First-principles data

According to AM05, cubic SrRuO₃ (remark: doubtful) has a magnetic moment per atom of 0.27 μ_B/atom. As measured, SrRuO3 (Pnma) has a saturation moment per atom of 0.32 μB.
At the DFT-PBE level, BaMnSb₂ (I4/mmm) shows a magnetic moment per atom of 0.00 μ_B/atom.